Computed values

Cu1 Ga1 Pt4 in C2/m, No. 12, (100) surface plane, 11.0 Å film by r2SCAN meta-GGA -> density of states N(E) averaged over approximately EF ± 0.2 eV 0.644 states/eV per atom
Nb5Mo in P4/mmm, (110) surface, 4.6 Å film by r2SCAN+SOC (remark: doubtful) -> density of states N(E) averaged over approximately EF ± 0.2 eV 1.144 states/eV per atom
ZrPdIn2, (001) film, about 10 Å thick (on the ordered crystal's own axes), with Tl for the outermost In by r2SCAN meta-GGA -> density of states N(E) averaged over approximately EF ± 0.2 eV 0.530 states/eV per atom
ordered PtGe0.5Sn0.5 in Pmmn, No. 59, (001) surface plane, 13.7 Å film by v2-sregTM -> density of states N(E) averaged over approximately EF ± 0.2 eV 0.376 states/eV per atom
Fe3Pt2Pd, (101) film, about 10 Å thick ({301} on the underlying tetragonal axes), with Ag for the outermost Pt by r2SCAN meta-GGA -> density of states N(E) averaged over approximately EF ± 0.2 eV 0.584 states/eV per atom, spin polarisation of the electronic states near the Fermi level -49.22 %, largest atomic spin magnetic moment 3.293 μB
Cu2 Mg4 Y3 in C2/m, No. 12, (100) surface plane, 7.7 Å film by DFT (PBEsol) (remark: doubtful) -> density of states N(E) averaged over approximately EF ± 0.2 eV 0.945 states/eV per atom
PdCu3, (100) film, about 7 Å thick, with Li for the outermost Cu by r2SCAN meta-GGA -> density of states N(E) averaged over approximately EF ± 0.2 eV 0.369 states/eV per atom
Co1 Rh4 in C2/m, No. 12, (001) surface plane, 11.2 Å film by DFT-LDA -> density of states N(E) averaged over approximately EF ± 0.2 eV 1.743 states/eV per atom, spin polarisation of the electronic states near the Fermi level -7.38 %, largest atomic spin magnetic moment 1.533 μB
Au1 Hf4 Ir1 in P4/mmm, No. 123, (110) surface plane, 6.8 Å film by r2SCAN+D3(BJ) -> density of states N(E) averaged over approximately EF ± 0.2 eV 0.914 states/eV per atom
Ag2 Mg1 Sr1 Zn2 in P-3m1, No. 164, (10-10) surface plane, 11.7 Å film by r2SCAN meta-GGA (remark: doubtful) -> density of states N(E) averaged over approximately EF ± 0.2 eV 0.417 states/eV per atom
Mg3Sc3Pd2Au in P-62m, (10-10) surface, 6.2 Å film by r2SCAN+SOC -> density of states N(E) averaged over approximately EF ± 0.2 eV 0.853 states/eV per atom
Cr1 Ni2 in I4/mmm, No. 139, (001) surface plane, 10.7 Å film by HISS -> density of states N(E) averaged over approximately EF ± 0.2 eV 0.629 states/eV per atom
Fe7 Ni3, (100)-oriented film, about 13 Å thick ({110} on the underlying cubic axes), with Mn for the outermost Fe by DFT (PBEsol) -> density of states N(E) averaged over approximately EF ± 0.2 eV 1.136 states/eV per atom, spin polarisation of the electronic states near the Fermi level -24.48 %, largest atomic spin magnetic moment 3.743 μB
In2 La3 Zn1 in P-3m1, No. 164, (10-10) surface plane, 9.4 Å film by r2SCAN meta-GGA -> density of states N(E) averaged over approximately EF ± 0.2 eV 0.813 states/eV per atom
YRuSn2, (001) film, about 11 Å thick (on the ordered crystal's own axes), with Pb for the outermost Sn by TM -> density of states N(E) averaged over approximately EF ± 0.2 eV 0.599 states/eV per atom
tetragonal ZrAl3 by r2SCAN meta-GGA -> density of states N(E) averaged over approximately EF ± 0.2 eV 0.251 states/eV per atom
ordered Sn0.25Ge0.75 in R3m, No. 160 by DFT-LDA -> density of states N(E) averaged over approximately EF ± 0.2 eV 0.060 states/eV per atom
Hf1 Ni1 Pd1 in I4mm, No. 107, (110) surface plane, 6.9 Å film by mBEEF -> density of states N(E) averaged over approximately EF ± 0.2 eV 0.635 states/eV per atom
MgSc3In in Cmcm, (110) surface, 9.1 Å film by DFT (PBEsol) -> density of states N(E) averaged over approximately EF ± 0.2 eV 1.504 states/eV per atom
Ba6Mg2In in Fmmm by r2SCAN+SOC -> density of states N(E) averaged over approximately EF ± 0.2 eV 0.918 states/eV per atom
ZrTa8Nb2, (001) film, about 7 Å thick (on the ordered crystal's own axes) by HSE06 hybrid DFT -> density of states N(E) averaged over approximately EF ± 0.2 eV 0.777 states/eV per atom
Ge1 Te3 Ti1 in R-3, No. 148 by r2SCAN+D3(BJ) -> density of states N(E) averaged over approximately EF ± 0.2 eV 0.623 states/eV per atom, largest atomic spin magnetic moment 0.451 μB
B1 Mn1 Si1 in P21/m, No. 11, (010) surface plane, 4.3 Å film by DFT (PBEsol) -> density of states N(E) averaged over approximately EF ± 0.2 eV 0.496 states/eV per atom, spin polarisation of the electronic states near the Fermi level -68.88 %, largest atomic spin magnetic moment 2.149 μB
Fe1 Zn1 in P4/mmm, No. 123, (110) surface plane, 10.7 Å film by DFT (PBEsol) -> density of states N(E) averaged over approximately EF ± 0.2 eV 0.542 states/eV per atom, largest atomic spin magnetic moment 2.466 μB
Mg2La3Ag in P4/mmm, (110) surface, 11.0 Å film by HSE06 hybrid DFT -> density of states N(E) averaged over approximately EF ± 0.2 eV 0.870 states/eV per atom
Al1 In2 Ir2 Ni1 Ti3 in Amm2, No. 38, (010) surface plane, 19.0 Å film by r2SCAN meta-GGA -> density of states N(E) averaged over approximately EF ± 0.2 eV 0.555 states/eV per atom
C1 N1 Nb2 in Cmc21, No. 36, (110) surface plane, 8.2 Å film by r2SCAN meta-GGA -> density of states N(E) averaged over approximately EF ± 0.2 eV 0.494 states/eV per atom
ordered Zr0.5Ti0.5SeTe in P2/m, No. 10, 2D form, 2 layers by r2SCAN+D3(BJ) -> density of states N(E) averaged over approximately EF ± 0.2 eV 0.224 states/eV per atom
Ge1 Zr1 in Pnma, No. 62, (110) surface plane, 6.8 Å film by optB86b-vdW -> density of states N(E) averaged over approximately EF ± 0.2 eV 0.691 states/eV per atom
Ir1 Sn4 in P4/nbm, No. 125, (100) surface plane, 9.5 Å film by TASK (remark: doubtful) -> density of states N(E) averaged over approximately EF ± 0.2 eV 0.548 states/eV per atom
Al3 Rh2 in P-3m1, No. 164 by rev-vdW-DF2 -> density of states N(E) averaged over approximately EF ± 0.2 eV 0.575 states/eV per atom
NiAs-type IrSb, (11-20) surface plane, 10.0 Å film by r2SCAN meta-GGA -> density of states N(E) averaged over approximately EF ± 0.2 eV 0.452 states/eV per atom